Calculated properties

P6/mmm Li3N (10-10) covered by Fm-3m LuS (100) by r2SCAN+rVV10 → shortest interfacial contact distance 2.38 Å, potential step due to the interface dipole 1.42 eV
HfN (100)/monolayer ZrS2 by r2SCAN+rVV10 → energy per unit area to separate the interface into unrelaxed slabs 2.174 J/m^2, monolayer–substrate separation 2.59 Å, work function Φ of the contact 2.244 eV, VL shift on addition of the two-dimensional layer 2.954 eV
F-43m CdSe (110)/C222_1 BaNb2O6 (010) heterojunction by r2SCAN+rVV10 with HSE06 band edges → valence band step from BaNb2O6 to CdSe 2.22 eV, conduction band step from BaNb2O6 to CdSe -0.73 eV
I4/mmm BaO2 (001) covered by P6_3/mmc Cr2AlC (0001) by r2SCAN+rVV10 (remark: this method failed a lab check: work of separation) → work of separation per unit area 4.63 J/m^2
P6_3/mmc InSe (0001)/Pnma GdAlO3 (110) heterojunction by r2SCAN+rVV10 with HSE06 band edges (remark: 4f levels left out) → valence band step from GdAlO3 to InSe 1.79 eV, conduction band step from GdAlO3 to InSe -3.92 eV
ZrMo2 on Ge(111) by DFT-r2SCAN → areal energy density of the interface 0.04 J/m^2
Immm CsS (011) covered by R-3 CaSnF6 (01-12) by r2SCAN+rVV10 → work of separation per unit area 0.27 J/m^2, shortest interfacial contact distance 3.00 Å, potential step due to the interface dipole 1.03 eV
junction between Si0.78125Ge0.21875 and Si0.5625Ge0.4375 (substrate: Si0.5Ge0.5(001)) by HSE06 + spin-orbit coupling → conduction band step from Si0.78125Ge0.21875 to Si0.5625Ge0.4375 0.207 eV, valence band step from Si0.5625Ge0.4375 to Si0.78125Ge0.21875 -0.122 eV, calculated bandgap of Si0.78125Ge0.21875 0.870 eV, calculated bandgap of Si0.5625Ge0.4375 0.955 eV
Fd-3m Ca2Ta2O7 (110) covered by Fd-3m ZrW2 (110) by r2SCAN+rVV10 (remark: this method failed a lab check: work of separation) → work of separation per unit area 1.84 J/m^2
Se substituting for Si at the PtSi(001)/Si(001) interface, 0.84×10¹⁴ atoms/cm² by DFT-r2SCAN (remark: the reference site may not be converged; an idealized interface; this method failed its lab check) → segregation energy from bulk Si -1.95 eV, energy of segregation to the interface from within PtSi -2.55 eV, site energy inside PtSi with respect to that inside Si 0.60 eV
substitutional La on the Co site at the CoSi2(001)/Si(001) interface (7-fold model), 1.69×10¹⁴ atoms/cm² by DFT-HSE06 (remark: another sort of site lies lower; an idealized interface; the same calculation in r2SCAN failed its lab check) → ΦBn 0.19 eV, barrier height for hole injection from the contact 0.96 eV
P6_3/mmc AgAlO2 (10-10) covered by P6_3mc InN (11-20) by r2SCAN+rVV10 → work of separation per unit area 0.77 J/m^2, shortest interfacial contact distance 2.08 Å, potential step due to the interface dipole 0.70 eV